Simulation summary

With DFT (r2SCAN), we obtain for the Hf$_\text{Sc}$ defect in Sc$_3$MoO$_6$ (R-3) (1 of 12 replaced) (remark: doubtful: two programs disagree under PBEsol) a total magnetization of the cell of 11 μ_B.